| Compound | Symmetry | System | Theory | Remark | Result |
|---|---|---|---|---|---|
| alpha-Al2O3 | R-3c | Zr on Al's site next to Zr on Al's site, charge -1, spin 1/2, about Ci symmetry, nucleus: Al with 6 O at 1.85 to 2.00 Å, 2.91 Å from the atom with the most spin, mean of 2 alike | PBEsol on HSE06 geometries | the isotropic part lacks core polarization | ²⁷Al isotropic hyperfine coupling constant 9.74 MHz; ²⁷Al dipolar hyperfine coupling b (A∥ = a_iso + 2b) 0.40 MHz |
| amorphous In-Ga-Zn oxide (In:Ga:Zn = 2:1:3) | - | O atom (bonded to 2 In, 1 Ga and 1 Zn; 3.08 Å from the defect) at an O vacancy holding one H (charge -1; as H on metal; the missing O was bonded to 2 In and 1 Ga; nearest metals In at 1.9 Å, Ga at 1.9 Å, In at 2.4 Å, Zn at 2.6 Å and Zn at 3.3 Å) | HSE06 on r2SCAN geometries | such values missed their lab check; a learned potential made the glass; it may ionize in a larger cell; metals trap two of the electrons, and in HSE06 such forms are almost never as stable as charge +1 | ¹⁷O quadrupole coupling C_Q (eQV_zz/h) 3.76 MHz |
| clean Mo(110) surface | - | Al atom (bonded to C and 2 Cl, and to 2 Mo of the surface) of intact adsorbed AlMeCl2, adsorbed at a surface density of 0.89 × 10¹⁴ per cm² | r2SCAN ΔSCF on r2SCAN+rVV10 geometries | not checked against measurements; at best metastable, as a reacted form is lower | core-level Al 2p3/2 binding-energy shift (relative to Al bonded to C and 2 Cl in gaseous AlMeCl2, after adding the adsorbate-free surface's work function) -3.70 eV; initial-state part of the Al 2p3/2 shift (relative to Al bonded to C and 2 Cl in gaseous AlMeCl2, after adding the adsorbate-free surface's work function) -0.64 eV; final-state (screening) part of the Al 2p3/2 shift (relative to Al bonded to C and 2 Cl in gaseous AlMeCl2, after adding the adsorbate-free surface's work function) -3.06 eV |
| amorphous indium gallium oxide with an atomic In:Ga ratio of 2:1 | - | O atom (bonded to 3 In and 1 Ga; 3.02 Å from the defect) at interstitial H (charge -1; as a hydroxyl; nearest metals In at 2.4 Å, In at 2.5 Å, In at 2.5 Å, In at 2.9 Å and Ga at 3.2 Å) | LAK on r2SCAN geometries | such values missed their lab check; a learned potential made the glass; it may ionize in a larger cell; metals trap two of the electrons, and in HSE06 such forms are almost never as stable as charge +1; includes a lasting rearrangement of the glass | ¹⁷O quadrupole coupling C_Q (eQV_zz/h) -2.38 MHz |
| Ge(100)(2×1) with two H atoms per dimer (one on each Ge) | - | etch step (*Ge)2(*GeH)GeF + HCl(g) → (*Ge)2GeClF + *GeH2 (HCl breaking the Ge-Ge dimer bond), periodic slab with a lateral area of 1.28 nm² | RPBE//r2SCAN+rVV10 | r2SCAN+rVV10 missed its lab check on barriers | E(TS) − E(adsorbed reactants) 1.33 eV |
| interstitial O near the interface of orthorhombic Hf0.5Zr0.5O2(100) on amorphous Al2O3 | - | 0.6 Å into the orthorhombic Hf0.5Zr0.5O2 from interface 1, bonded to 1 Al + 1 Hf + 1 O + 1 Zr at charge +2, bonded to 1 Al + 1 Hf + 1 Zr at charge -2 | DFT (r2SCAN) | one site in one model; shallow levels aren't counted; the defect moves or rebonds away from this site | thermodynamically stable charge state at EF = E_VBM of orthorhombic Hf₀.₅Zr₀.₅O₂ 2 e; thermodynamically stable charge state at EF = E_CBM of orthorhombic Hf₀.₅Zr₀.₅O₂ -2 e |
| protonolysis reaction WF₃I₃(g) + HI(g) → WF₂I₄(g) + HF(g) | - | - | PBE0-D3(BJ)//ωB97X-D3(BJ) | the same calculation in ωB97M-V missed its lab check on activation energies | ΔH‡(298 K) relative to separated reactants on the singlet surface 69.9 kJ mol⁻¹ |
| reaction Ru(acac)2(CO)2* → Ru(acac)2(CO)* + CO* on Ru(0001) precovered with 5.7 CO per nm² | - | 1.59 nm² cell, acac: acetylacetonate | harmonic transition-state theory on rev-vdW-DF2 | this method missed its lab check on clean surfaces' barriers; any barrier to entering the layer is left out; may be too fast, as any rise to the separated fragments isn't counted | base-10 logarithm of the reaction probability per incident gas molecule at 300 °C, if not blocked by the layer 0.0 |
| α-cristobalite SiO2(101) with 4.9 NH2 per nm² | - | etch step (*O)2SiF2 + HF(g) → (*O)SiF3 + *OH (HF breaking the Si-O back bond, with a neighbouring group of the surface as the proton's relay; once the site has reacted with 1 HF), 1.63 nm² cell | transition-state theory on HSE06-D3(BJ)//r2SCAN+rVV10 with a ωB97M-V cluster correction | r2SCAN+rVV10 missed its lab check on barriers; the surface is metastable, as it has a lower form | base-10 logarithm of the reaction rate in s⁻¹ per unoccupied site, starting from the gaseous reactant at 1 Torr and 25 °C -1.8; base-10 logarithm of the reaction rate in s⁻¹ per unoccupied site, starting from the gaseous reactant at 1 Torr and 250 °C -0.3; base-10 logarithm of the reaction rate in s⁻¹ per unoccupied site, starting from the gaseous reactant at 1 Torr and 600 °C 0.5; log₁₀[k(25 °C)/s⁻¹] for reaction from the adsorbed complex -0.5; log₁₀[k(250 °C)/s⁻¹] for reaction from the adsorbed complex 4.7; log₁₀[k(600 °C)/s⁻¹] for reaction from the adsorbed complex 7.4 |
| (001) silicon with HfO₂ over an interlayer of SiO₂ | - | O atom (bonded to 2 Si at 1.61 Å with an angle of 134°; 2.6 Å from the defect's centre; 1.3 Å into the amorphous SiO2 from the Si/SiO2 interface at the channel's upper face) at interstitial O (charge 0; 0.8 Å into the Si from the Si/SiO2 interface at the channel's upper face) in a stack | PBEsol ΔSCF on HSE06 geometries | atoms' shifts narrowly missed their lab check; one small model of the interface | O 1s chemical shift relative to the same atom in the absence of the defect 0.16 eV; initial-state term of ΔEB(O 1s) relative to the same atom in the defect-free model -0.08 eV; final-state contribution to the O 1s core-level shift relative to the same atom without the defect 0.24 eV |
| amorphous oxide with a metal composition of In:Ga:Zn = 3:1:1 | - | O atom (neighbours Ga at 1.84 Å (which has 4 O), Ga at 1.86 Å (4 O), In at 2.13 Å (5 O); 2.41 Å from the defect) at an O vacancy (charge +2; the missing O was bonded to 2 In and 1 Ga; nearest metals Ga at 2.1 Å, In at 2.2 Å, In at 2.3 Å, In at 3.1 Å and Zn at 3.4 Å), 1 eV broadening, energies calibrated against the measured ZnO peak | LAK with a full core hole on r2SCAN geometries | such values missed their lab check; a learned potential made the glass | photon energy at which the O K-edge absorption cross section first reaches 0.25 Mb 532.48 eV; center of gravity of the O K-edge absorption from 528 to 548 eV 538.49 eV; O K-edge XAS peak position (1st of 2 peaks) 535.2 eV; energy position of oxygen K-edge XANES peak 2 of 2 539.0 eV |
| aqueous conversion of [Si(C3H2O4)2(OH)2]²⁻ (octahedral, singlet, ligand bound by 4 carboxyl O) to [Si(C3H2O4)(C3H3O4)(OH)3]²⁻ (trigonal bipyramidal, singlet, ligand bound by 2 carboxyl O, protonated at carboxyl O) | - | balanced by liquid water; ligand, in any protonation state: malonate | ωB97M-V/SMD//B3LYP-D4 with no outer waters | not checked against measurements | standard free energy change ΔG° at 25 °C 20.9 kJ mol⁻¹ |
| elementary step HCl* → Cl* + H* on the Al-terminated Al₃Ti(110) surface bearing 11.4 pre-adsorbed Cl per nm² | - | simulation cell of 1.4 nm² in the surface plane | RPBE//rev-vdW-DF2 | the layer has a lower arrangement that the search missed; the surface itself rearranges; counts from the reactant's rearranged layer; the top may be too high, as its layer is in a higher form than the reactant's; may include a further rebuilding of the surface | transition-state energy relative to the gas-phase reactant 1.07 eV; transition-state energy relative to that on the clean surface, both referenced to the gas phase 0.79 eV |
| monoclinic ZrO2 | P21/c | C on O's site next to Y on Zr's site, charge 0, spin 1/2, on the O site with 3 Zr at a mean 2.09 Å, about C1 symmetry, nucleus: Zr with 7 O at 2.07 to 2.26 Å, 3.12 Å from the atom with the most spin | hybrid DFT (HSE06) | the isotropic part is numerically unsure by about 3 MHz; the isotropic part lacks core polarization | isotropic hyperfine parameter a for zirconium-91 -8.30 MHz |
| low-density non-crystalline InGaZnO₄ (mass density 4.75 g/cm³) | - | In atom (neighbours O at 2.07, 2.12, 2.17, 2.20 and 2.22 Å; nearest metal Zn at 2.89 Å; 3.71 Å from the defect) at an O vacancy holding one H (charge 0; as H on metal; the missing O was bonded to 3 In; nearest metals In at 1.8 Å, In at 2.0 Å, In at 2.2 Å, Zn at 3.1 Å and Zn at 3.3 Å) | DFT (r2SCAN) | a learned potential made the glass; it may ionize in a larger cell; this form is never the stable one in HSE06 | l = 0 component of the spin population in the atom's PAW augmentation sphere 0.001 electrons; np↑ − np↓ within the atomic PAW sphere 0.000 electrons; nd↑ − nd↓ in the atom's PAW sphere 0.000 electrons |
| PtF₆ + In(CH₃)₃ → Pt(CH₃)F₅ + In(CH₃)₂F (gas-phase ligand exchange) | - | - | PBE0-D3(BJ)//ωB97X-D3(BJ) | not checked against measurements; one step's saddle wasn't found in DFT; strong spin-orbit coupling is left out | H(TS) − H(separated reactants) at 298 K for triplet step 2 of 2 -302.8 kJ mol⁻¹ |